| Formula | Space group | Case | Method | Calculated band gap Eg [eV] | measured |
|---|---|---|---|---|---|
| InSbSeTe2 | - | 2D sheet | GLLB-SC | 1.1 | - |
| trigonal ZrPCl | P3m1 | under biaxial strain of -0.8% in the (0001) plane | GW (G0W0@PBE) | 2.3 | - |
| hexagonal Mg2Ag3In3 | P-6m2 | - | DFT-LDA | 0.0 | - |
| ThB2C | R-3m | - | vdW-DF-cx | 0.0 | - |
| Nd2Li3Ag | R-3m | - | GGA-PBEsol | 0.0 | - |
| rock-salt MgTe | - | - | GW (G0W0@PBE) | 1.2 | MgTe (phase not stated): band gap = 3.49 eV |
| gamma-Ca3P2O8 | - | - | PBE0@PBE | 8.4 | - |
| orthorhombic Ti3NbCo12 | Cmmm | P = 5 GPa | vdW-DF-C09 | 0.0 | - |